{"formula": "intermetallic Hf2NiAu3", "sg": "P4mm", "xc": "DFT-r2SCAN", "average QTAIM atomic volume of Hf [Å3]": 12.9, "average QTAIM atomic volume of Ni [Å3]": 14.8, "average QTAIM atomic volume of Au [Å3]": 21.0}
{"formula": "intermetallic Zr2RhAu3", "sg": "P4mm", "xc": "DFT-r2SCAN", "interband contribution to ε2 at 3 eV": 20, "interband contribution to ε2 at 5 eV": 11}
{"formula": "intermetallic Sc3Ag", "sg": "Immm", "xc": "DFT-r2SCAN", "real part of the dielectric constant at a wavelength of 633 nm": -1.5, "ε2 at 633 nm": 15}
{"formula": "europium yttrium sulfide (EuY3S6)", "sg": "P21/m", "xc": "DFT-HSE06", "calculated band-gap energy [eV]": 0.12}
{"formula": "intermetallic Li3Rh2Al4", "sg": "P-3m1", "xc": "DFT-r2SCAN", "unscreened free-carrier plasma energy ħω_p [eV]": 6.48, "lowest bare plasma energy over all polarisations [eV]": 5.64, "lowest volume plasmon energy Ep [eV]": 16.93, "−ε1/ε2 at 633 nm": 1.2, "fraction of incident sunlight absorbed by an opaque specimen [%]": 29, "visible light transmission (VLT) through a 10 nm film [%]": 45}
{"formula": "tantalum molybdenum sulfide (Ta2MoS6)", "sg": "C2/m", "xc": "r²SCAN+rVV10", "V/N [Å^3/atom]": 19.6}
{"formula": "C4H8Cl3MnN", "sg": "Cmc21", "xc": "r²SCAN+rVV10", "conduction-band effective mass [m₀]": 18.00}
{"formula": "zinc hafnium nitride (ZnHf4N3)", "sg": "P63/mmc", "xc": "DFT-r2SCAN", "perceptual lightness L*": 81, "CIE a*": 2, "b* coordinate in CIELAB colour space": -1, "chroma (C*ab)": 2}